{"formula": "Sr2TiSiO6", "sg": "No. 225", "xc": "HSE06", "calculated minimum direct band gap [eV]": 4.02, "D_calc [g/cm3]": 5.40, "formation energy with respect to competing phases [meV/atom]": 107}
{"formula": "RbPtF3", "sg": "No. 221", "xc": "r2SCAN", "calculated minimum direct band gap [eV]": 1.70}
{"formula": "SrZnOSe", "sg": "No. 186", "xc": "HSE06", "calculated minimum direct band gap [eV]": 3.19}
{"formula": "LaInTe2", "sg": "R-3m", "xc": "HSE06", "calculated minimum direct band gap [eV]": 1.72, "D_calc [g/cm3]": 5.63, "formation energy with respect to competing phases [meV/atom]": 49}
{"formula": "Tl3SbSe4", "sg": "No. 217", "xc": "HSE06", "calculated minimum direct band gap [eV]": 1.29, "calculated band gap in the presence of spin-orbit coupling [eV]": 0.94}
{"formula": "La3BiS6", "sg": "P21/m", "xc": "HSE06", "calculated minimum direct band gap [eV]": 1.79}
{"formula": "LiScPb", "sg": "No. 216", "xc": "HSE06", "calculated minimum direct band gap [eV]": 1.42}
{"formula": "Ca4Mn2As2Se3", "sg": "No. 164", "xc": "r2SCAN+rVV10", "calculated minimum direct band gap [eV]": 1.36}
{"formula": "BeGa2Se4", "sg": "I-4", "xc": "HSE06", "calculated minimum direct band gap [eV]": 2.70}
{"formula": "RbNaSnSe2", "sg": "Pnma", "xc": "HSE06", "calculated minimum direct band gap [eV]": 0.83}
{"formula": "wurtzite AlP", "sg": "P63mc", "xc": "r2SCAN", "calculated minimum direct band gap [eV]": 2.91, "measured": "AlP (F-43m): smallest direct gap = 3.62 eV"}
{"formula": "NbIBr3", "sg": "No. 2", "xc": "HSE06", "calculated minimum direct band gap [eV]": 1.29}